## ordered AlP0.25Sb0.25As0.5 (I-4)
r2SCAN meta-GGA results
effective mass of electrons: 0.29 m_0

## CaSO4 (F-43m), +2% [111] uniaxial strain
r2SCAN meta-GGA results
effective mass of electrons: 0.71 m_0

## ordered Sc0.5In0.5N (P-6m2)
SCAN results
effective mass of electrons: 0.13 m_0

## ZnGeO3 (C2/c)
DFT (PBE) results
effective mass of electrons: 0.29 m_0

## TaNbO5 (P2/m), -2.4% biaxial strain in the (001) plane
r2SCAN meta-GGA results
remark: doubtful
effective mass of electrons: 0.79 m_0

## Pb2WO5 (C2/m)
r2SCAN meta-GGA results
effective mass of electrons: 1.01 m_0

## Pb2BiNbO6 (Pmm2)
MS2 results
effective mass of electrons: 0.57 m_0

## InS (C2/m), biaxially strained by +1% in the (001) plane
r²SCAN+rVV10 results
effective mass of electrons: 0.30 m_0
expt.: unstrained InS (orthorhombic, Pnnm): electron mass 0.4 m_e

## h-BN, shear strain of +2.25% between the [11-20] and [1-100] directions
rev-vdW-DF2 results
effective mass of electrons: 0.53 m_0

## CaCdAsBr (Pmm2), 1 GPa
AM05 results
effective mass of electrons: 0.24 m_0

## ordered ZnS0.5Se0.5 (P-4m2)
PBE+D3(BJ) results
effective mass of electrons: 0.14 m_0

## Al3AsSb2 (P3m1), -3% biaxial strain in the (10-10) plane, other dimensions held
DFT (PBEsol) results
effective mass of electrons: 0.13 m_0

## Al8P7As (Cm)
r2SCAN meta-GGA results
effective mass of electrons: 0.32 m_0

## ordered Ge0.75Si0.25O2 (Cmmm)
DFT (PBE) results
effective mass of electrons: 0.26 m_0

## MgCd2S3 (P63mc), biaxially strained by +2% in the (10-10) plane
r2SCAN meta-GGA results
effective mass of electrons: 0.19 m_0

## GeBiInSe4, two-dimensional crystal
DFT (PBE) results
remark: doubtful: the gap is so narrow that the bands may be inverted
effective mass of electrons: 0.14 m_0

## ordered Ba0.5Sr0.5TiO3 (Pm), biaxially strained by +0.8% in the (100) plane
TPSS results
effective mass of electrons: 0.62 m_0

## valentinite (Sb2O3), +1% biaxial (010) strain at constant perpendicular cell length
DFT (PBEsol) results
effective mass of electrons: 0.54 m_0

## BaPbZr2O6 (Amm2)
DFT (PBE) results
effective mass of electrons: 0.67 m_0

## ordered W0.75Mo0.25S2 (Imm2), biaxially strained by -1% in the (010) plane
GFN1-xTB (tight binding) results
remark: doubtful
effective mass of electrons: 1.38 m_0

## PbHgSe2, two-dimensional crystal, under an in-plane biaxial strain of -1.5%
WC results
effective mass of electrons: 0.07 m_0

## Ga4Al2P3As3 (Cm), uniaxial [010] strain of +3%, laterally clamped
DFT (PBE) results
effective mass of electrons: 0.08 m_0

## antifluorite K2O (Fm-3m)
r2SCAN meta-GGA results
effective mass of electrons: 0.40 m_0

## BaHfSi3O9 (P-6c2), biaxially strained by +0.8% in the (0001) plane
mBJ results
remark: doubtful
effective mass of electrons: 2.50 m_0

## ordered Ba0.5Sr0.5Zr0.5Hf0.5O3 (F-43m)
DFT (PBEsol) results
effective mass of electrons: 0.47 m_0

## monoclinic GaAlO3
AM05 results
effective mass of electrons: 0.31 m_0

## ordered PbHf0.5Zr0.5O3 (P4/mmm)
AM05 results
remark: doubtful
effective mass of electrons: 0.26 m_0

## CSiO4 (P21)
SCAN results
effective mass of electrons: 0.57 m_0

## MnS (R-3m), biaxially strained by +1.2% in the (0001) plane
DFT-LDA results
effective mass of electrons: 0.78 m_0

## YAlO3 (Imma)
DFT (PBEsol) results
effective mass of electrons: 0.79 m_0

## ordered Na0.5Li0.5Ta0.5Nb0.5O3 (R3), biaxially strained by -0.75% in the (0001) plane
DFT (PBE) results
effective mass of electrons: 1.22 m_0

## Sr2AlNbO6 (P4/mmm)
TPSS results
remark: doubtful
effective mass of electrons: 0.39 m_0